DFT results

r2SCAN+rVV10 gives SiH2(NHtBu)2 adsorbed on Mo(110), with half a layer of O in threefold hollows (2×1) (coverage 0.55 per nm², reacted: split into SiC8H21N2 (on O) and H (on Mo), 1 Si-H bond opened) (remark: not checked against measurements; other products may be lower) a reactive adsorption energy from the gas (negative if exothermic) of -2.53 eV. CCSD(T)//ωB97X-D3(BJ) gives the gas-phase reaction e + SnS → Sn⁺ + S + 2e (remark: not checked against measurements) an E_th (thermochemical, 0 K) of 11.95 eV. PBE0-D3(BJ)//ωB97X-D3(BJ) gives the gas-phase ion-pair formation e⁻ + B(OiPr) → B⁻ + OiPr⁺ (rearranged) + e⁻ (remark: not checked against measurements) an E_th (thermochemical, 0 K) of 11.39 eV. HSE06-D3(BJ)//r2SCAN+rVV10 gives the reaction Mo(cht)(CO)3 → Mo(cht)(CO)2* + CO (Mo(cht)(CO)3 = tricarbonyl(cycloheptatriene)molybdenum) at a full inhibitor layer of trimethoxy(propyl)silane (bound by Si(nPr)(OMe)3 + H* → SiC5H13O2* + CH4O; 2.8 per nm²) on amorphous SiO2 film surface with an areal OH density of 4.1/nm² (surface cell area 1.45 nm²) (remark: not checked against measurements; a structure isn't fully relaxed; from a constrained structure, not a true saddle; one patch of a glass that a learned potential made; the slab has a lower form) a TS energy relative to separated reactants of 4.35 eV, an energy barrier with respect to the adsorbed state of 4.98 eV and an increase in TS energy caused by the inhibitor, relative to the uninhibited surface, each at its best site of 3.79 eV. r2SCAN meta-GGA gives oxygen vacancy (V_O) close to the interface between amorphous Al2O3 and amorphous InGaZnO4 (layer: amorphous InGaZnO4, distance from interface 1: 0.2 Å, bonded atoms: 1 Al + 1 Ga + 1 Zn, Fermi level: VBM of a-InGaZnO4, reference: O2 molecules) (remark: one site in one model; not checked against measurements) a formation energy for a defect charge of +1 of 2.52 eV and a formation energy for a defect charge of 0 of 3.76 eV. r2SCAN meta-GGA predicts that the fcc Cu(111) / 1 atomic plane of bcc Ta(110) / fcc Cu(111) junction (listed from the bottom up, matched at 14:10:14 surface cells, strained by up to 2.1%, each crystal's close-packed rows turned from the last one's by 9° then 9°, the two leads aligned) (remark: an idealized interface; a layer is distorted or partly rebuilt; a lower structure may exist) has a Bader charge transfer per unit area, bottom Cu (positive when this Cu donates electrons) of -3.7 e/nm², an areal Bader charge density of the Ta of 7.3 e/nm² and a net Bader charge per unit area of the upper Cu of -3.7 e/nm². LAK on r2SCAN geometries predicts that 4H-SiC:Al (P63mc, 1.56% of Si sites, [Al] = 7.6×10²⁰ cm⁻³) (uncharged dopants in a regular array, each on a hexagonal site next to 4 carbon atoms, r2SCAN lattice as before doping, 3m symmetry at the dopant, SOC ignored) (remark: not checked against measurements; another form is close in energy, and other methods may prefer it) has an E_V − E_F (undoped host with the same number of holes in jellium) of 0.137 eV. PBE0-D3(BJ)//ωB97X-D3(BJ) predicts that the pre-reaction complex of the gas-phase reaction MoOF4 + Si(NH2)(OSiH3)3 → Mo(NHSi(OSiH3)3)(OH)F4 (singlet; second reactant: a molecular model of an amino group on oxide; surface modeled: silicon oxynitride) (remark: not checked against measurements) has a relative enthalpy ΔH at 298 K (isolated reactants taken as zero) of -51.5 kJ mol⁻¹. scalar-relativistic r2SCAN predicts that an isolated neutral Na–W atom pair (lowest electronic state found, unrestricted calculation) has a S² expectation value at an internuclear distance of 0.25 Å of 0.77, a S² expectation value at an internuclear distance of 0.3 Å of 3.75, a S² expectation value at an internuclear distance of 0.35 Å of 3.75, a S² expectation value at an internuclear distance of 0.4 Å of 3.75, a S² expectation value at an internuclear distance of 0.45 Å of 3.76 and a S² expectation value at an internuclear distance of 0.5 Å of 3.76. DFT (PBEsol) predicts that randomly placed Al vacancies in Al3Nb (I4/mmm) (D022 structure, 12.0 per 100 lattice sites, or 16% of the Al sites) (remark: the lattice partly rebuilt itself on relaxing; a cell changed shape, which a film might not allow; not fully relaxed) has a closest Nb···Nb contact of 2.64 angstrom, a closest Nb···Al contact of 2.53 angstrom and a closest Al···Al contact of 2.54 angstrom. rev-vdW-DF2//r2SCAN+rVV10 gives SiMe3(NHSiMe3) adsorbed on bare α-Al2O3(0001) (molecular adsorption, coverage 0.73 nm⁻²) (remark: not checked against measurements) a binding energy to the surface (negative if bound) of -1.72 eV. LAK + Boltzmann transport with a constant relaxation time predicts that Rh3Te4 (C2/m) (r2SCAN-optimized geometry with lattice parameters b < c < a) (remark: the same calculation in r2SCAN missed its lab check on Hall coefficients for a constant mean free path; a component's sign depends on the scattering that is assumed) has an ordinary R_H at 295 K (low-field limit, directional average, negative if electron-like) of 1.85 ×10⁻¹⁰ m³/C. LAK on r2SCAN geometries gives an O atom (neighbours Ga at 1.79 Å (which has 3 O), Ga at 1.88 Å (5 O), In at 2.26 Å (6 O); 3.21 Å from the defect) at an O vacancy (charge +1; the missing O was bonded to 2 Ga and 2 Zn; nearest metals Ga at 1.8 Å, Zn at 2.0 Å, Zn at 2.3 Å, Ga at 2.4 Å and Ga at 3.6 Å) in amorphous InGaZnO4 generated with a cooling rate of 3 K/ps (remark: a learned potential made the glass; this form is never the stable one in HSE06) an atomic s spin population ρ_s in the PAW sphere of 0.006 electrons and a p-orbital spin population in the atom's PAW sphere of 0.052 electrons. ωB97M-V//ωB97X-D3(BJ) predicts that gaseous Ru(acac)3 (name: tris(acetylacetonato)ruthenium) has a Ru 4d AO contribution to the excess-electron MO (optimized anion) of 85 %, an O 2p AO contribution to the excess-electron MO (optimized anion) of 8 %, a C 2p AO contribution to the excess-electron MO (optimized anion) of 5 % and a root-mean-square (RMS) radius of the orbital occupied by the extra electron in the geometry-optimized anion of 1.4 angstrom. HSE06//r2SCAN+rVV10 gives initially bare MgO(100), after replacing 5.7 O per nm² by 2 Cl each (1.41 nm² cell) (remark: a rebuilt layer, which a real surface needn't reach) an E_HOMO of the slab's top half (vs. vacuum level) of -7.93 eV and a LUMO level of the upper half of the slab relative to vacuum of -2.23 eV. PBE0-D3(BJ) predicts that gaseous TaF4(NH2) has a μ of 2.40 D, a HOMO energy level of -8.99 eV, a computed H-L gap of 6.77 eV, a ZPVE of 91.3 kJ mol⁻¹, a standard molar entropy at 298 K of 368 J/(mol K) and a strongest infrared absorption peak, harmonic wavenumber of 691 1/cm.